DFT results

crystal & space group & experiment & theory & remark & TO phonon wavenumber at the Brillouin zone centre [1/cm] \\
\hline
alpha-bismuth telluride & - & - & HSEsol & the highest polar mode's & 139 \\
NiO & Fm-3m & zone-centre TO phonon 401 cm⁻¹ (298 K, infrared absorption) & vdW-DF2 & - & 305 \\
rutile zinc fluoride & - & - & r2SCAN+D3 & the highest polar mode's & 397 \\
wittichenite Cu$_3$BiS$_3$ & - & - & RPBE & the highest polar mode's & 310 \\
BiTeI & P3m1 & - & HSE06 & the highest polar mode's & 153 \\
tenorite (cupric oxide) & - & - & r2SCAN & the highest polar mode's & 533 \\
cubic perovskite rubidium cobalt fluoride & - & - & r2SCAN+D4 & the highest polar mode's & 391 \\
γ-copper(I) bromide & F$\bar{4}$3m & zone-centre TO phonon 125 cm⁻¹ (zincblende) & HSE06+D3 & - & 149 \\
rock-salt lead telluride & - & zone-centre TO phonon 32 cm⁻¹ & revPBE+D3 & - & 53.9 \\
zinc-blende indium antimonide & - & zone-centre TO phonon 179.8 cm⁻¹ (Raman) & vdW-DF2 & - & 147 \\
Ag$_2$WO$_4$ (silver tungstate) & Pnn2 & - & r2SCAN+rVV10 & the highest polar mode's & 888 \\
TbPO$_4$ (terbium phosphate) & I4$_1$/amd & - & PBEsol & the highest polar mode's & 1034 \\
cubic calcium fluoride & - & zone-centre TO phonon 261 cm⁻¹ & revTPSS & - & 246 \\
rock-salt lanthanum monosulfide & Fm$\bar{3}$m & - & r2SCAN+rVV10, harmonic & - & 264 \\
delafossite copper gallium oxide & - & - & r2SCAN+rVV10 & the highest polar mode's & 630 \\
rock-salt manganese(II) oxide & - & zone-centre TO phonon 262 cm⁻¹ (rocksalt, 298 K, IR reflectance) & BLYP & - & 141 \\
YLF (YLF) & - & - & r2SCAN+rVV10 & the highest polar mode's & 468 \\
B1 calcium selenide & - & zone-centre TO phonon 168 cm⁻¹ & BEEF-vdW & - & 160 \\
xenotime yttrium phosphate & I4$_1$/amd & - & r2SCAN+rVV10 & the highest polar mode's & 1062 \\
tetragonal magnesium fluoride & - & - & r2SCAN+D3 & the highest polar mode's & 471 \\
palmierite-type barium orthovanadate & - & - & RPBE & the highest polar mode's & 827 \\
chalcopyrite zinc germanium phosphide & - & - & PBEsol & the highest polar mode's & 386 \\
fluorite-type strontium chloride & Fm$\bar{3}$m & zone-centre TO phonon 148 cm⁻¹ (fluorite, 298 K) & rVV10 & - & 145 \\
zinc-blende ZnS & F-43m & zone-centre TO phonon 274 cm⁻¹ (zincblende) & optB88-vdW & - & 265 \\